Simulation summary

crystal, functional, remark, result
a-Ge0.6Al0.4O1.31N0.33/4H-SiC gate stack, dielectric-dependent PBE0, a learned potential made the glass, calculated insulator gap 5.514 eV
hexagonal BN(0001) grown on LaBr3(10-10), r2SCAN+rVV10, -, work of separation 0.18 J/m²; shortest distance across 3.31 Å; interface dipole -0.07 eV
"ReSi on Si(111), with segregated Ge", r²SCAN, -, interface energy 0.85 J/m²
Be on Cd2SeTe(001), r²SCAN, -, interface energy 1.57 J/m²
CoSi/AlGaN2(000-1) Schottky junction, r²SCAN, -, interface energy 1.91 J/m²
a-Dy2Zn2O5/GaN gate stack, r2SCAN with hybrid band edges, a learned potential made the glass; this method failed a lab check: barrier for electrons; 4f levels left out, electron barrier 0.205 eV
SnS on HfSeS, r2SCAN+rVV10 with HSE06 band edges, -, electron barrier from the lower sheet into the upper 1.540 eV
F-43m GaAs(110) on I-42d CuGaSe2(110), HSE06, -, valence offset (film less substrate) 0.28 eV
cubic C(110) on InP(110), r2SCAN+rVV10 with HSE06 band edges, -, valence offset (film less substrate) 0.16 eV; conduction offset (film less substrate) 4.08 eV
PtGa2/c-BN(110) Schottky junction, r2SCAN with HSE06 band edges, this method failed its lab check, electron barrier 2.33 eV; hole barrier 3.45 eV
a-LuO1.29N0.14/4H-SiC gate stack, r2SCAN with hybrid band edges, a learned potential made the glass, hole barrier 1.494 eV
NiP on ZnTe(001), r²SCAN, -, interface energy 1.12 J/m²
Al0.4375Ga0.5625As0.375P0.625/Zn0.9375Mg0.0625S0.125Se0.875 heterojunction (substrate: Al0.75Ga0.25As(110)), HSE06 with spin–orbit coupling, -, hole barrier from the first layer into the second 0.691 eV; calculated first layer's gap 1.934 eV; calculated second layer's gap 2.396 eV
C2/c Cu6Sn5(110) on P63/mmc Cd(10-11), r2SCAN+rVV10, -, work of separation 1.62 J/m²; shortest distance across 2.59 Å; contact potential 0.21 eV
Co2FeAl(111) grown on As2Te3(100), r2SCAN+rVV10, this method failed a lab check: work of separation, work of separation 3.37 J/m²
ScB2/ZnO(10-10) Schottky junction, r2SCAN with HSE06 band edges, this method failed its lab check, electron barrier -0.47 eV; hole barrier 2.97 eV
Pr2O2S(0001) covered by Ta2GaC(0001), r2SCAN+rVV10 with HSE06 band edges, this method failed a lab check: a barrier's change between two metals on one substrate; 4f levels left out, electron barrier 0.69 eV; hole barrier 3.19 eV
P21/m HfS3(001) on F-43m GaSb(110), r2SCAN+rVV10, -, work of separation 0.24 J/m²; shortest distance across 3.63 Å; interface dipole 0.15 eV
amorphous Nb0.9Nd0.1O2.4 on 4H-SiC, r2SCAN with hybrid band edges, a learned potential made the glass; 4f levels left out, hole barrier 2.412 eV
Mo2N(001) grown on Mg3Sb2(10-11), r2SCAN+rVV10, this method failed a lab check: work of separation, work of separation 1.71 J/m²
P-31m Ta2N(10-10) on I-43d Bi4Si3O12(100), r2SCAN+rVV10, this method failed a lab check: work of separation, work of separation 2.97 J/m²
hexagonal CdS(10-10) grown on cubic CdSe(100), r2SCAN+rVV10, -, work of separation 0.47 J/m²; shortest distance across 2.58 Å; interface dipole 0.28 eV
Os/β-Ga2O3(001) Schottky junction, r²SCAN, -, interface energy 2.94 J/m²
Pmn21 AgCu2PS4(110) on I41/amd ScVO4(110), r2SCAN+rVV10 with HSE06 band edges, -, valence offset (film less substrate) 3.17 eV; conduction offset (film less substrate) 1.52 eV